Simulation summary

We ran GGA-PBEsol on B1 MgO in which 1 Mg atoms are replaced by B and 1 more by Li, in 16 formula units (lowest-energy config. found, stress = 0, SG Cm, pseudocubic a ≤ b ≤ c) (remark: the same calculation in r2SCAN+rVV10 missed its lab check) and found that its soft-mode frequency along a is 427 cm-1, its soft-mode frequency along b is 427 cm-1, its soft-mode frequency along c is 379 cm-1, its soft-mode share of the ionic permittivity along a is 0.12, its soft-mode share of the ionic permittivity along b is 0.12 and its soft-mode share of the ionic permittivity along c is 0.21.
When perovskite SrTiO3:Ca,Hf (6 Ca_Sr + 6 Hf_Ti per 8 f.u.) (single SQS, zero stress, space group P1, pseudocubic axes with a ≤ b ≤ c) is calculated with GGA-PBEsol (remark: the same calculation in r2SCAN+rVV10 missed its lab check; the perovskite cell's tilts and polarity may come from its cation order; the cell is polar, so this may be a frozen ferroelectric's response; omits the quantum motion that keeps real SrTiO3 non-polar), the soft-mode frequency along a is 68 cm-1, the soft-mode frequency along b is 184 cm-1, the soft-mode frequency along c is 182 cm-1, the soft-mode share of the ionic permittivity along a is 0.15, the soft-mode share of the ionic permittivity along b is 0.15 and the soft-mode share of the ionic permittivity along c is 0.07.
We ran r²SCAN+rVV10 on perovskite BaTiO3 with 2 Bi for Ba and 2 Sc for Ti in 8 formula units (one quasi-random cell, stress-free, space group Cm, pseudocubic axes a ≤ b ≤ c) (remark: this method missed its lab check; the cell is polar, so this may be a frozen ferroelectric's response) and found that its soft-mode frequency along a is 71 cm-1, its soft-mode frequency along b is 71 cm-1, its soft-mode frequency along c is 168 cm-1, its soft-mode share of the ionic permittivity along a is 0.14, its soft-mode share of the ionic permittivity along b is 0.14 and its soft-mode share of the ionic permittivity along c is 0.34.
When a (111)-oriented BaTiO3/BaSnO3 perovskite superlattice (1 and 1 cation planes in turn, stress-free, space group Fm-3m, pseudocubic axes a ≤ b ≤ c) is calculated with r²SCAN+rVV10 (remark: this method missed its lab check), the soft-mode frequency along a is 154 cm-1, the soft-mode frequency along b is 154 cm-1, the soft-mode frequency along c is 154 cm-1, the soft-mode share of the ionic permittivity along a is 0.16, the soft-mode share of the ionic permittivity along b is 0.16 and the soft-mode share of the ionic permittivity along c is 0.16.
When a periodic anatase TiO2/ZrO2 (100) heterostructure (stacking 2/2, all stresses relaxed, space group P2/c, reference axes of ideal anatase) is calculated with GGA-PBEsol (remark: the same calculation in r2SCAN+rVV10 missed its lab check), the soft-mode frequency along a is 245 cm-1, the soft-mode frequency along b is 191 cm-1, the soft-mode frequency along c is 191 cm-1, the soft-mode share of the ionic permittivity along a is 0.28, the soft-mode share of the ionic permittivity along b is 0.42 and the soft-mode share of the ionic permittivity along c is 0.36.
When a (001) superlattice of rock-salt MgO and ZnO (3 and 1 cation planes in turn, stress-free, space group P4/mmm, pseudocubic axes a ≤ b) is calculated with r²SCAN+rVV10 (remark: this method missed its lab check), the soft-mode frequency along a is 362 cm-1, the soft-mode frequency along b is 362 cm-1, the soft-mode frequency along c is 242 cm-1, the soft-mode share of the ionic permittivity along a is 0.71, the soft-mode share of the ionic permittivity along b is 0.71 and the soft-mode share of the ionic permittivity along c is 0.20.
When TiO2 in its rutile form (P1 structure, (101) film constrained to the SnO2 lattice, directions refer to the ideal rutile unit cell) is calculated with r²SCAN+rVV10 (remark: this method missed its lab check; functionals disagree on how polar it is; the cell is polar, so this may be a frozen ferroelectric's response; r2SCAN+rVV10 missed a lab check of how strain shifts anatase's soft mode; undoped rutile TiO2 comes out much too soft), the soft-mode frequency along a is 102 cm-1, the soft-mode frequency along b is 93 cm-1, the soft-mode frequency along c is 102 cm-1, the soft-mode share of the ionic permittivity along a is 0.67, the soft-mode share of the ionic permittivity along b is 0.17 and the soft-mode share of the ionic permittivity along c is 0.40.
We ran LDA on anatase TiO2 with 4 Ti replaced by P and 1 Ti vacancy per 12 f.u. (most stable of the configurations tested, unstressed, P1 space group, axes in the ideal anatase setting with a ≤ b) (remark: the same calculation in r2SCAN+rVV10 missed its lab check; the anatase cell is partly reconstructed) and found that its soft-mode frequency along a is 344 cm-1, its soft-mode frequency along b is 326 cm-1, its soft-mode frequency along c is 346 cm-1, its soft-mode share of the ionic permittivity along a is 0.11, its soft-mode share of the ionic permittivity along b is 0.11 and its soft-mode share of the ionic permittivity along c is 0.08.
We ran GGA-PBEsol on perovskite CaTiO3 with 1 In for Ti and 1 F for O in 8 formula units (lowest arrangement found, stress-free, space group P1, pseudocubic axes a ≤ b ≤ c) (remark: the same calculation in r2SCAN+rVV10 missed its lab check; functionals disagree on how polar it is; the cell is polar, so this may be a frozen ferroelectric's response) and found that its soft-mode frequency along a is 89 cm-1, its soft-mode frequency along b is 80 cm-1, its soft-mode frequency along c is 89 cm-1, its soft-mode share of the ionic permittivity along a is 0.28, its soft-mode share of the ionic permittivity along b is 0.38 and its soft-mode share of the ionic permittivity along c is 0.12.
We ran r²SCAN+rVV10 on B1 MgO in which 1 Mg atoms are replaced by Al and 1 more by Li, in 16 formula units (stress-free I4/mmm structure, most stable ordering found, pseudocubic frame with a ≤ b ≤ c) (remark: this method missed its lab check) and found that its soft-mode frequency along a is 384 cm-1, its soft-mode frequency along b is 384 cm-1, its soft-mode frequency along c is 229 cm-1, its soft-mode share of the ionic permittivity along a is 0.26, its soft-mode share of the ionic permittivity along b is 0.26 and its soft-mode share of the ionic permittivity along c is 0.17.
When perovskite-phase BaZrO3 with 2 nitrogen substituted for oxygen and 1 oxygen vacancy for every 8 formula units (most stable configuration found, fully relaxed, P1 symmetry, pseudocubic a ≤ b ≤ c) is calculated with LDA (remark: the same calculation in r2SCAN+rVV10 missed its lab check; functionals disagree on whether it's polar; the cell is polar, so this may be a frozen ferroelectric's response), the soft-mode frequency along a is 116 cm-1, the soft-mode frequency along b is 128 cm-1, the soft-mode frequency along c is 102 cm-1, the soft-mode share of the ionic permittivity along a is 0.12, the soft-mode share of the ionic permittivity along b is 0.12 and the soft-mode share of the ionic permittivity along c is 0.30.
When a (001)-oriented rock-salt MgO/BeO superlattice (2 and 1 cation planes in turn, stress-free, space group Cm, pseudocubic axes a ≤ b) is calculated with r²SCAN+rVV10 (remark: this method missed its lab check; the rock-salt cell is probably only metastable; functionals give different forms of the rock-salt cell; functionals disagree on how polar it is), the soft-mode frequency along a is 441 cm-1, the soft-mode frequency along b is 441 cm-1, the soft-mode frequency along c is 343 cm-1, the soft-mode share of the ionic permittivity along a is 0.14, the soft-mode share of the ionic permittivity along b is 0.14 and the soft-mode share of the ionic permittivity along c is 0.36.
We ran GGA-PBEsol on perovskite SrHfO3 with 2 K for Sr and 1 O vacancy per 8 formula units (most stable of the arrangements considered, mechanically free, symmetry Pm, pseudocubic a, b, c from shortest to longest) (remark: the same calculation in r2SCAN+rVV10 missed its lab check) and found that its soft-mode frequency along a is 73 cm-1, its soft-mode frequency along b is 222 cm-1, its soft-mode frequency along c is 95 cm-1, its soft-mode share of the ionic permittivity along a is 0.10, its soft-mode share of the ionic permittivity along b is 0.15 and its soft-mode share of the ionic permittivity along c is 0.13.
We ran GGA-PBEsol on rutile TiO2 with 1 Ga for Ti and 1 Cl for O in 16 formula units (lowest arrangement found, stress-free, space group Cm, the ideal rutile cell's axes a ≤ b) (remark: the same calculation in r2SCAN+rVV10 missed its lab check; the rutile cell can't hold a distortion that may lower it; the cell is polar, so this may be a frozen ferroelectric's response; undoped rutile TiO2 comes out much too soft) and found that its soft-mode frequency along a is 67 cm-1, its soft-mode frequency along b is 67 cm-1, its soft-mode frequency along c is 57 cm-1, its soft-mode share of the ionic permittivity along a is 0.24, its soft-mode share of the ionic permittivity along b is 0.24 and its soft-mode share of the ionic permittivity along c is 0.54.
We ran LDA on perovskite BaTiO3:La,Sc (4 La_Ba + 4 Sc_Ti per 8 f.u.) (monoclinic Cc, single special quasirandom structure at zero stress, pseudocubic axes a ≤ b ≤ c) (remark: the same calculation in r2SCAN+rVV10 missed its lab check; the cell is polar, so this may be a frozen ferroelectric's response) and found that its soft-mode frequency along a is 146 cm-1, its soft-mode frequency along b is 146 cm-1, its soft-mode frequency along c is 78 cm-1, its soft-mode share of the ionic permittivity along a is 0.11, its soft-mode share of the ionic permittivity along b is 0.11 and its soft-mode share of the ionic permittivity along c is 0.15.
When a (100) superlattice of rutile TiO2 and SnO2 (7 and 1 cation planes in turn, stress-free, space group P2/m, the ideal rutile cell's axes) is calculated with r²SCAN+rVV10 (remark: this method missed its lab check; the rutile cell can't hold a distortion that may lower it; functionals disagree on whether it's polar; undoped rutile TiO2 comes out much too soft), the soft-mode frequency along a is 172 cm-1, the soft-mode frequency along b is 129 cm-1, the soft-mode frequency along c is 45 cm-1, the soft-mode share of the ionic permittivity along a is 0.13, the soft-mode share of the ionic permittivity along b is 0.56 and the soft-mode share of the ionic permittivity along c is 0.42.